DFT results

Calculations on a two-dimensional crystal of Sn2TeS6 (P-31m) (2 layers) with r2SCAN+D3(BJ) yield a cleavage energy of 0.29 J/m^2.
With r2SCAN+D3(BJ), we obtain for a sheet of InSbSeTe2 (R-3m) (2 layers) a cleavage energy of 0.31 J/m^2.
With HSE06+D3, we obtain for a two-dimensional crystal of 4H-silver iodide (3 layers) a cleavage energy of 0.18 J/m^2.
Calculations on a two-dimensional crystal of SbSe2 (C2/m) (1 layer) with r2SCAN+D3(BJ) yield a cleavage energy of 0.34 J/m^2.
With HSE06+D3, we obtain for a two-dimensional crystal of Hf4TiSSe9 (Cm) (2 layers) a cleavage energy of 0.26 J/m^2.
With HSE06+D3, we obtain for a two-dimensional crystal of Mo2SSe2Te (Cm) (2 layers) a cleavage energy of 0.34 J/m^2.
With PET-MAD-S 1.6+D3(BJ) (machine-learned potential), we obtain for a two-dimensional crystal of Bi2Sb2S3Te3 (P2/m) (1 layer) a cleavage energy of 0.31 J/m^2.
Calculations on a sheet of YFBr2 (Immm) (2 layers) with rVV10 yield a cleavage energy of 0.24 J/m^2.